formula; space group; system; method; remark; substitution energy [eV]
scandium dioxide; C2/m; magnesium on the scandium site, 1-in-8 replacement; PET-OMat-S (machine-learned potential); -; 4.1
Ac2FeN3; Immm; P substituting for N (next to 2 Fe), 1 in 18; r2SCAN; doubtful; 1.5
yttrium platinum phosphide (YPtP); P-6m2; hafnium on the yttrium site, 1-in-12 replacement; PBEsol; -; 1.1
In5GaP4As2; P-4m2; sulfur on the phosphorus site (next to 4 In), 1-in-8 replacement; HSE06; doubtful: it includes the strain energy of another functional's geometry; 0.4
Fe2AlB2 MAB phase; -; manganese on the iron site, 1-in-10 replacement; r2SCAN; doubtful; -0.1
ScZrRuCo intermetallic; P4mm; lanthanum on the scandium site, 1-in-8 replacement; r2SCAN; -; 1.7
strontium copper oxide (SrCu7O12); Im-3; fluorine on the oxygen site, 1-in-24 replacement; HSE06; doubtful: the cells may differ in a second way, such as a distortion that only some of them made, so their differences needn't come from the stated change; -3.4
barium copper oxide (Ba2Cu3O5); C2/m; zinc on the copper site (4-fold site), 1-in-15 replacement; PBEsol; -; -0.9